{"compound": "triclinic Ir15 La16 O48 Y1(012)", "space_group": "No. 2", "method": "DFT (r2SCAN)", "remark": "may be polar", "surface energy [J/m2]": 1.56}
{"compound": "monoclinic Ba4 O7(001)", "space_group": "No. 12", "method": "DFT (r2SCAN)", "surface energy [J/m2]": 0.33}
{"compound": "cubic Ca1 Ge3 Ir1(211)", "space_group": "No. 223", "method": "DFT (r2SCAN)", "surface energy [J/m2]": 1.07}
{"compound": "orthorhombic Al1 N1 Ta3(130)", "space_group": "No. 63", "method": "DFT (r2SCAN)", "surface energy [J/m2]": 1.84}
{"compound": "Sn2Ge2Te2SeS", "space_group": "Pmc21", "system": "(013) surface", "method": "r2SCAN+rVV10", "remark": "may be polar", "surface energy [J/m2]": 0.42}
{"compound": "tetragonal C2 Si1 Th1(211)", "space_group": "No. 122", "method": "DFT (r2SCAN)", "remark": "may be polar", "surface energy [J/m2]": 1.49}
{"compound": "tetragonal Cu1 Ga1 Pb2(100)", "space_group": "No. 140", "method": "DFT (r2SCAN)", "remark": "perhaps lowered by a distortion", "surface energy [J/m2]": 0.26}
{"compound": "cubic Rh3 Sn1(221)", "space_group": "No. 221", "method": "DFT (r2SCAN)", "surface energy [J/m2]": 1.65}
{"compound": "triclinic Be7 Cd31 Ga2 S40(111)", "space_group": "No. 1", "method": "DFT (r2SCAN)", "surface energy [J/m2]": 0.56}
{"compound": "PdPt3Pb4", "space_group": "P-3m1", "system": "(10-11) surface", "method": "DFT (r2SCAN)", "surface energy [J/m2]": 0.83}
{"compound": "orthorhombic Br1 Gd1 S1(001)", "space_group": "No. 59", "method": "r2SCAN+rVV10", "surface energy [J/m2]": 0.11}
{"compound": "orthorhombic As1 Mg1(011)", "space_group": "No. 61", "method": "DFT (r2SCAN)", "surface energy [J/m2]": 0.71}
{"compound": "monoclinic B1 Pt6(201̄)", "space_group": "No. 15", "method": "DFT (r2SCAN)", "remark": "perhaps lowered by a distortion", "surface energy [J/m2]": 1.67}
{"compound": "cubic Ac1 Te1(100)", "space_group": "No. 225", "method": "r2SCAN+rVV10", "surface energy [J/m2]": 0.54}
{"compound": "La3NbO7", "space_group": "Cmcm", "system": "(101) surface", "method": "DFT (r2SCAN)", "remark": "may be polar", "surface energy [J/m2]": 1.07}
{"compound": "AcI3", "space_group": "Cmcm", "system": "(041) surface", "method": "r2SCAN+rVV10", "surface energy [J/m2]": 0.17}
{"compound": "Ca5V2O10", "space_group": "P21/c", "system": "(10-1) surface", "method": "r2SCAN+U", "surface energy [J/m2]": 0.70}
{"compound": "rhombohedral Nb1 S2 Sn1(0001)", "space_group": "No. 166", "method": "r2SCAN+rVV10", "surface energy [J/m2]": 0.20}
{"compound": "monoclinic Be1 Cu3 Li1 S6 Se1 Si2(111)", "space_group": "No. 9", "method": "DFT (r2SCAN)", "remark": "may be polar", "surface energy [J/m2]": 0.46}
{"compound": "hexagonal Si3 Y1(0001)", "space_group": "No. 187", "method": "DFT (r2SCAN)", "surface energy [J/m2]": 0.70}
{"compound": "pre-perovskite PbTiO3", "space_group": "I4/m", "system": "(310) surface", "method": "DFT (r2SCAN)", "surface energy [J/m2]": 0.50}
{"compound": "rhombohedral Bi3 Ca13 I9 Se4(022̄1)", "space_group": "No. 146", "method": "DFT (r2SCAN)", "surface energy [J/m2]": 0.28}
{"compound": "Cs12Ag6Bi5ICl36", "space_group": "C2/m", "system": "(20-1) surface", "method": "DFT (r2SCAN)", "remark": "may be polar", "surface energy [J/m2]": 0.18}
{"compound": "rhombohedral Lu1 Sb2 Sc1(101̄4)", "space_group": "No. 166", "method": "r2SCAN+rVV10", "surface energy [J/m2]": 0.77}
{"compound": "orthorhombic K1 S12 Zr14(001)", "space_group": "No. 65", "method": "DFT (r2SCAN)", "surface energy [J/m2]": 0.27}
{"compound": "Li10BaLa4Al4SiO20", "space_group": "Cm", "system": "(221) surface", "method": "DFT (r2SCAN)", "surface energy [J/m2]": 1.25}
{"compound": "ReAu11Bi6Sb12Te6", "space_group": "P-3", "system": "(10-10) surface", "method": "DFT (r2SCAN)", "surface energy [J/m2]": 0.49}
{"compound": "monoclinic Al1 Cs2 Ga1 Te4(100)", "space_group": "No. 5", "method": "DFT (r2SCAN)", "surface energy [J/m2]": 0.18}
{"compound": "orthorhombic Fe1 N1 Zr3(011)", "space_group": "No. 63", "method": "DFT (r2SCAN)", "surface energy [J/m2]": 1.90}
{"compound": "monoclinic Cu1 O9 Sr5(110)", "space_group": "No. 10", "method": "r2SCAN+U+rVV10", "surface energy [J/m2]": 0.87}
{"compound": "orthorhombic Be2 Se1 Te1(100)", "space_group": "No. 29", "method": "r2SCAN+rVV10", "surface energy [J/m2]": 0.73}
{"compound": "monoclinic O14 Sc7 Y3(312̄)", "space_group": "No. 8", "method": "DFT (r2SCAN)", "surface energy [J/m2]": 1.25}